Simulation summary

We ran PBEsol on SrYb3O4 (Pm-3m) and found that its PBEsol Eg of the non-f bands at the Hubbard-I valence is 3.0 eV.

When magnesium telluromolybdate (P2_12_12) is calculated with r2SCAN, the ΔHf is -2.03 eV/atom.

We ran PBE on Rh2TiSi (Pnma) and found that its crystal density is 8.05 g/cm³, its E_hull (compound itself excluded from the hull) is 30 meV per atom, its E_coh is 6.16 eV/atom and its density of states at the Fermi level is 0.40 per eV per atom.

We ran r²SCAN+rVV10 on thallium antimony telluride (R-3m) and found that its ΔHf is -0.24 eV/atom.